Crystal  Space group  Case  Theory  Volume [A^3/atom]
Si(S1−xSex)2 (x = 0.25)  Ibam, No. 72  random solid solution  r2SCAN+rVV10  25.4
Cu2CdSi0.125Ge0.875S4  Pmn2_1, No. 31  random solid solution  r²SCAN  19.7
Co0.5Ni1.5MnGa  Fm-3m  random alloy  r²SCAN  12.0
MgGeP2  I-42d  -  r²SCAN  22.1